DFT results

At the rev-vdW-DF2 level, SiF2N(CH3)2* on Si-terminated CoSi2(111) shows a net Bader charge on the adsorbate of -0.22 e, a work function change on adsorption (one adsorbate per 1.12 nm²) of -0.54 eV and a highest harmonic wavenumber of the adsorbate of 3057 cm-1.

According to HSE06-D3(BJ)//r2SCAN+rVV10 with a CCSD(T) cluster correction, the etch step (*N)2(*NH)Si(OH) + H2O(g) → (*N)2Si(OH)2···*NH2 (H2O adding across the Si-N back bond (to *NH)) on NH2/NH-terminated β-Si3N4(0001) (6.0 NH2/nm², 6.0 NH/nm²) (1.50 nm² cell) (remark: not checked against measurements) has an adsorption energy before reaction (negative if bound) of -0.51 eV and a reaction energy (from the separated reactants to the product) of 1.08 eV.

At the HSE06 on r2SCAN geometries level, F-43m GaAs containing 8.1×10²⁰ cm⁻³ of Si_As defects (3.7% of As sites) (periodic array of neutral dopants, at the undoped r2SCAN lattice, no spin-orbit coupling) (remark: this method missed its lab check) shows a rise of the absorption edge (undoped host with as many holes in rigid bands) of 0.480 eV, an optical effective mass (undoped host with as many holes in rigid bands) of 0.408 m_e and a unscreened plasma energy (undoped host with as many holes in rigid bands) of 1.66 eV.

At the r2SCAN on r2SCAN+rVV10 geometries level, a C atom (bonded to H and 2 C; one of 3 alike) of intact adsorbed pyridine on amorphous Al2O3 with 7.2 F per nm² (coverage 0.90 per nm²) (remark: one small patch, and a learned potential made the glass; the surface is metastable, as it has a lower form) shows a Bader charge of C (ground state) of -0.05 e, a Bader charge of C (with the core hole, counting its charge) of -1.24 e, an adsorbate's gain of Bader electrons with the core hole (which overstates the charge transfer) of 0.08 and a range of the initial-state C 1s shifts over the like atoms (highest less lowest) of 0.38 eV.

According to r2SCAN+rVV10, acetylacetone (enol) adsorbed on bare Si(100), with buckled dimers (p(2×2)) (coverage 0.85 per nm², intact) (remark: at best metastable, as a reacted form is lower in r2SCAN+rVV10) has a shortest bond from adsorbate C to surface Si of 1.95 Å, a shortest bond from adsorbate O to surface Si of 1.69 Å, a largest change in C-O bond length on adsorption of 0.137 Å, a largest change in C-C bond length on adsorption of 0.125 Å and a largest change in O-H bond length on adsorption of -0.069 Å.

According to transition-state theory on HSE06-D3(BJ)//r2SCAN+rVV10, the reaction C5H7O2* + H2 → Hacac + H* at a full inhibitor layer of acetylacetone (enol) (bound by Hacac + OH* → C5H7O2* + H2O; 2.8 per nm²) on model native oxide of Cu: Cu2O(100), bridging OH coverage 5.6 per nm² (1.43 nm² cell, gas at 10 Pa) (remark: r2SCAN+rVV10 missed its lab check on layers' densities and losses; a higher saddle may lie on the way) has a Arrhenius activation energy of the reaction from the adsorbed state (250 °C) of 0.97 eV, a log10 of the rate constant of the reaction from the adsorbed state in s⁻¹ (250 °C) of 0.8, a log10 of the reverse rate constant in s⁻¹ (250 °C) of 3.3 and a log10 of the reaction probability per collision (250 °C) of -11.7.

According to HSE06 (relaxed in HSE06), interstitial O in amorphous In-Zn-O with an In/Zn atomic ratio of 1/1 (at a site where it rests at charge 0 as a peroxide ion, with O bonded to Zn at 2.04 Å, In at 2.19 Å, In at 2.21 Å, and O bonded to Zn at 2.16 Å, In at 2.23 Å) (remark: a learned potential made the glass; not checked against measurements, and a related check on crystals missed; one site in one model) has an effective correlation energy U of -0.15 eV.

According to CCSD(T)//ωB97X-D3(BJ), gaseous AlMeCl (name: chloro(methyl)aluminium) has an adiabatic ionization energy of 6.95 eV.

At the hybrid DFT (HSE06) level, the oxygen interstitial in Ge (at the measured lattice, charge 0, C1 but nearly C2 symmetry, local vibrational mode: the highest of 2, an asymmetric Ge-O-Ge stretch) shows a harmonic wavenumber (64-site cell, one k-point) of 868 cm-1.

At the hybrid DFT (HSE06) level, La,Al-codoped t-ZrO2 (P42/nmc) with 6.25% La and 6.25% Al on the cation sublattice and 3.12% of O sites vacant for charge compensation (stress-free, one quasi-random Zr28La2Al2O62 cell) (remark: the same calculation in r2SCAN+rVV10 missed its lab check; the tetragonal cell is distorted, and is tetragonal only on average) shows a mean static permittivity (at fixed strain) of 27.6, a lowest principal static permittivity (at fixed strain) of 23.8, a middle principal static permittivity (at fixed strain) of 29.1 and a highest principal static permittivity (at fixed strain) of 29.9.

According to DFT (r2SCAN), an O atom (bonded to 1 In and 3 Ga; 2.86 Å from the defect) at an O vacancy holding one H (charge +1; as H on metal; the missing O was bonded to 1 In, 1 Ga and 1 Zn; nearest metals Ga at 1.8 Å, Zn at 1.9 Å, In at 2.2 Å, In at 3.5 Å and Ga at 3.5 Å) in a-InGaZnO (In:Ga:Zn = 2:1:2) (remark: not checked against measurements; a learned potential made the glass; without the cell's charged background, about 0.2 eV higher per unit of positive charge; with the core hole its sign may differ) has an initial-state O 1s binding-energy shift (relative to its element's mean in the defect-free film) of 0.48 eV and an initial-state O 1s binding-energy shift (relative to the same atom without the defect) of 0.09 eV.

At the hybrid DFT (HSE06) level, the boron interstitial in α-quartz SiO2 (remark: a lower state may be missing; the host's gap may be too narrow; this method missed its lab check) shows a transition level above valence band (+3/+1) of 2.62 eV, a transition level below conduction band (+3/+1) of 5.21 eV, a transition level above valence band (+1/-1) of 4.83 eV, a transition level below conduction band (+1/-1) of 3.00 eV, a transition level above valence band (-1/-2) of 7.39 eV and a transition level below conduction band (-1/-2) of 0.44 eV.

At the LAK on r2SCAN geometries level, an O atom (bonded to 3 Ga; 3.38 Å from the defect) at interstitial H (charge +1; as a hydroxyl; nearest metals Ga at 2.4 Å, Zn at 2.4 Å, Ga at 2.6 Å, Ga at 3.1 Å and Ga at 3.2 Å) in amorphous gallium zinc oxide with an atomic Ga:Zn ratio of 5:1 (remark: such values missed their lab check; a learned potential made the glass) shows a quadrupole coupling C_Q of ¹⁷O of 5.27 MHz.

According to rev-vdW-DF2, surface-bound NH3 on the mixed Al/Co-terminated (110) plane of CoAl (0.91 nm² cell) (remark: not checked against measurements) has a mean adsorption energy per adsorbate (negative if bound) (1.1 per nm²) of -0.95 eV, a mean adsorption energy per adsorbate (negative if bound) (2.2 per nm²) of -0.87 eV, a mean adsorption energy per adsorbate (negative if bound) (3.3 per nm²) of -0.78 eV, a mean adsorption energy per adsorbate (negative if bound) (4.4 per nm²) of -0.73 eV, a mean adsorption energy per adsorbate (negative if bound) (5.5 per nm²) of -0.63 eV and a mean adsorption energy per adsorbate (negative if bound) (6.6 per nm²) of -0.54 eV.

At the ωB97X-D3(BJ) level, gaseous WCl5(NHMe2)⁺ (singlet, cation of: pentachloro(dimethylamine)tungsten) shows a Hirshfeld charge on the W atom of 0.62 e, a least positive Hirshfeld charge on one Cl atom of -0.02 e, a most positive Hirshfeld charge on one Cl atom of 0.07 e and a Hirshfeld charge on the dimethylamine ligand of 0.34 e.

At the r2SCAN-D4//ωB97X-D3(BJ) level, the gas-phase dissociative ionization e⁻ + FeCpH → FeH + Cp⁺ + 2 e⁻ (remark: not checked against measurements) shows a thermochemical threshold energy at 0 K of 11.88 eV.

According to r2SCAN+rVV10, wz-GaN:Zn,Hf with 8.33% Zn and 8.33% Hf as percentages of all cation sites (stress-free, one quasi-random Ga40Zn4Hf4N48 cell) (remark: not checked against measurements) has an electromechanical coupling kt² of 3.7 %.

At the DFT (r2SCAN) level, wz-AlN:Mg,V with 25% Mg and 12.5% V as percentages of all cation sites (stress-free, one quasi-random Al30Mg12V6N48 cell) (remark: the same calculation in r2SCAN+rVV10 missed its lab check; the gap is narrow, which makes responses unsure) shows an electromechanical coupling kt² of 8.6 %.

At the DFT (r2SCAN) level, an O atom (neighbours In at 2.08 Å (which has 5 O), In at 2.12 Å (5 O), In at 2.17 Å (6 O); 2.54 Å from the defect) at an O vacancy holding two H (charge 0; as two H on metals; the missing O was bonded to 1 In, 1 Ga and 2 Zn; nearest metals Ga at 1.9 Å, Zn at 2.2 Å, In at 2.4 Å, Zn at 2.5 Å and Ga at 3.5 Å) in a-InGaZnO4 model prepared by cooling at 3 K/ps (remark: such values missed their lab check; a learned potential made the glass) shows a quadrupole coupling C_Q of ¹⁷O of 5.56 MHz and a field-gradient asymmetry η of 0.18.

According to transition-state theory on r2SCAN+rVV10, the reaction Si (adatom) + Ga (top layer) → Si (top layer) + Ga (adatom) (an adatom's exchange into the top layer) on clean (110)-oriented GaAs surface (1.35 nm² cell) (remark: not checked against measurements) has a log10 of the rate constant of crossing the barrier in s⁻¹ (400 °C) of 6.5, a log10 of the rate constant of crossing the barrier in s⁻¹ (550 °C) of 7.7 and a log10 of the rate constant of crossing the barrier in s⁻¹ (700 °C) of 8.5.

According to harmonic transition-state theory on RPBE//rev-vdW-DF2, the C2H4(a) → 2 CH2(a) step on a tetragonal WSi2(112) slab with Si termination has a log10 of the forward rate constant in s⁻¹ (200 °C) of -4.7, a log10 of the forward rate constant in s⁻¹ (300 °C) of -1.5, a log10 of the forward rate constant in s⁻¹ (400 °C) of 0.8 and a log10 of the reaction probability per collision from the gas (300 °C) of -12.3.

According to harmonic transition-state theory on r2SCAN+rVV10//rev-vdW-DF2, decomposition of adsorbed SiCl2SiCl3 to adsorbed SiCl3 and adsorbed SiCl2 on Co/Si-terminated CoSi(100) (remark: the same calculation in rev-vdW-DF2 missed its lab check on barriers; the saddle has no imaginary mode on a rigid slab; the barrier may be far too high, as the path may not begin at the reactant's lowest pose; the slab's lower magnetic state isn't used) has a log10 of the backward rate constant in s⁻¹ (300 °C, per site at unit coverages) of 5.3.

According to PBEsol on r2SCAN geometries, the model's 3 O atoms bonded to one Si and one W in the amorphous SiO2 in a stack of amorphous SiO2 layer between (110)-oriented tungsten electrodes with an additional 1.8 oxygen atoms per square nanometre (remark: atoms' shifts narrowly missed their lab check; one small model of the interface; the stack has a lower, rebuilt form; the shift's zero is unsure by a few tenths of an eV) has a mean initial-state O 1s binding-energy shift (relative to the mean line 3 to 5.5 Å from the metal in the amorphous SiO2) of -0.19 eV, a lowest initial-state O 1s binding-energy shift (relative to the mean line 3 to 5.5 Å from the metal in the amorphous SiO2) of -0.39 eV and a highest initial-state O 1s binding-energy shift (relative to the mean line 3 to 5.5 Å from the metal in the amorphous SiO2) of -0.06 eV.

At the ωB97M-V//ωB97X-D3(BJ) level, gaseous Ir(C4H6) (name: (butadiene)iridium) shows a Ir 5d share of the extra electron's orbital in the relaxed anion of 62 %, a Ir 6s share of the extra electron's orbital in the relaxed anion of 32 % and a root-mean-square radius of the extra electron's orbital in the relaxed anion of 1.6 Å.

At the optB88-vdW//rev-vdW-DF2 level, an adlayer of CH3 on Si-terminated NbSi2(10-12) (1.53 nm² cell) (remark: not checked against measurements) shows a mean adsorption energy per adsorbate (negative if bound) (0.7 per nm²) of -2.48 eV, a mean adsorption energy per adsorbate (negative if bound) (2.6 per nm²) of -2.45 eV, a mean adsorption energy per adsorbate (negative if bound) (3.9 per nm²) of -2.44 eV and a mean adsorption energy per adsorbate (negative if bound) (5.2 per nm²) of -2.44 eV.

At the r2SCAN with HSE06 band edges level, Sn on Hf's site in monoclinic HfO2 (P21/c) (in the growth that favours it most, with chemical potentials relative to the elements of 0 eV for Sn and -5.8 eV for Hf) (remark: not checked against measurements) shows a formation energy with Fermi level at valence band top (charge 0) of 0.54 eV, a formation energy with Fermi level at valence band top (charge -1) of 5.14 eV, a formation energy with Fermi level at valence band top (charge -2) of 9.35 eV and a formation energy with Fermi level in mid gap of 0.54 eV.

According to LAK on r2SCAN geometries, a Zn atom (bonded to 5 O; to 4 O without the defect; 2.68 Å from the defect) at interstitial H (charge -1; as a hydroxyl; nearest metals Zn at 2.0 Å, Zn at 2.2 Å, Zn at 2.6 Å, In at 2.6 Å and Zn at 2.7 Å) in amorphous indium zinc oxide with an atomic In:Zn ratio of 1:3 (remark: such values missed their lab check; a learned potential made the glass; it may ionize in a larger cell; metals trap two of the electrons, and in HSE06 such forms are almost never as stable as charge +1) has a quadrupole coupling C_Q of ⁶⁷Zn of -10.8 MHz.

At the DFT (r2SCAN) level, Pca21-phase ZrO2 doped with 3.12% Y and 3.12% Ga (cation-site basis) and containing 1.56% compensating O vacancies (O-site basis) (stress-free, one quasi-random Zr30YGaO63 cell) (remark: not checked against measurements) shows a mean optical permittivity of 4.96.

According to ωB97M-V//ωB97X-D3(BJ), the gas-phase dissociative ionization e⁻ + Si(OMe)3(OEt) → Si(OMe)3 + OEt⁺ (rearranged) + 2 e⁻ (remark: not checked against measurements) has a thermochemical threshold energy at 0 K of 11.62 eV.

According to hybrid DFT (HSE06), a nitrogen atom occupying an oxygen lattice site in Pb2ZrTiO6 (R3m, no. 160) (on the 9b site with 1 Zr + 1 Ti + 1 Pb neighbours at a mean 2.19 Å, with the pure elements as reservoirs) (remark: not checked against measurements) has a formation energy with Fermi level in mid gap of 4.18 eV, a most stable charge with Fermi level in mid gap of -1 e, a formation energy with Fermi level at valence band top (charge +4) of -0.41 eV and a formation energy with Fermi level at valence band top (charge -1) of 6.14 eV.

At the optB88-vdW//rev-vdW-DF2 level, *SiH2CH3 → *SiHCH3 + *H over Cu(111) (remark: the same calculation in rev-vdW-DF2 missed its lab check) shows an activation barrier from the adsorbed reactant of 0.37 eV.

At the DFT (r2SCAN) level, TaN (P-6m2, no. 187) (WC-type structure, under a constant hydrostatic pressure of 4 GPa, in shear on (0001) along [1-100], other stresses relaxed, stress and strain counted from the hydrostatic state) shows a distance between the Ta-N neighbours that the load stretches most (at 0% shear strain) of 2.218 Å, a distance between the Ta-N neighbours that the load stretches most (at 1.4% shear strain) of 2.234 Å, a distance between the Ta-N neighbours that the load stretches most (at 3.5% shear strain) of 2.259 Å, a distance between the Ta-N neighbours that the load stretches most (at 7% shear strain) of 2.308 Å, a distance between the Ta-N neighbours that the load stretches most (at 10.5% shear strain) of 2.372 Å and a distance between the Ta-N neighbours that the load stretches most (at 14% shear strain) of 2.461 Å.